Computed values

Q: What does MACE-MPA-0 (machine-learned potential) give for Te_Ti^× in MoS2Te2Ti (P-6m2) (24-atom cell, chemical potentials of the pure elements) (remark: doubtful: it includes the strain energy of another functional's geometry)?
A: The E_form is 4.15 eV.

Task: estimate the MACE-MPA-0 (machine-learned potential) result for a neutral Sn-on-In antisite in Ag5InSn (C2/c) (28-atom cell, from the pure elements).
Answer: E_form 0.14 eV

Task: estimate the HSE06 result for a neutral Pt-on-Nb antisite in Ta3Nb3Pt2 (R32) (32-atom cell, from the pure elements) (remark: doubtful: it includes the strain energy of another functional's geometry).
Answer: E_form -0.57 eV

Q: What does PET-OMAD-S (machine-learned potential) give for Va_P^× (site 5 of 5) in AsGa6In2P7 (Cm) (32-atom cell, chemical potentials of the pure elements)?
A: The E_form is 2.55 eV.